DFT results

When the (10-10) surface of GaAl5N6 in P31m (9.4 Å film) is calculated with HSE06@PBE, the electron affinity is 2.7 eV.
When a Br substitutional on Se (site 1 of 5) in trigonal Hf3SSe5 in P3m1 (on 1 of 20 sublattice sites) is calculated with AM05 (remark: doubtful), the total spin moment per cell is 0.002 μ_B and the largest on-site spin moment is 0.000 μ_B.
When monoclinic CoNiSi4 in C2/m is calculated with PBEsol, the E_form is -0.6 eV atom⁻¹.
We ran PBE on a (11-20) slab of trigonal CoCuGa3 in P3m1 (film thickness 4.1 Å) and found that its computed E_gap is 0.0 eV.
When a Cd substitutional on Al (site 1 of 2) in rhombohedral ScInAl2O6 in R3 (on 1 of 8 sublattice sites) is calculated with PBE, the unit-cell edge length a is 5.212 Å, the cell parameter along the c axis is 13.78 Å, the mean dopant–neighbour distance over the 6 closest atoms is 2.237 Å and the relative change in mean atomic volume is 4.899 %.
Measurements on HfO2 (phase not stated) find an electron affinity of 2.7 eV. We ran SCAN on the (010) surface of monoclinic HfO2 in P21/c (7.8 Å film) and found that its electron affinity is 1.6 eV.
When AlSb (zincblende, F-43m) is measured, the band gap is 1.58 eV (300 K). We ran HSE06@PBE on wurtzite aluminum antimonide and found that its computed E_gap is 1.6 eV.
We ran r2SCAN+D3(BJ)+SOC on an isolated sheet of trigonal zirconium ditelluride in P-3m1 (2-layer-thick film) and found that its work function φ is 4.9 eV.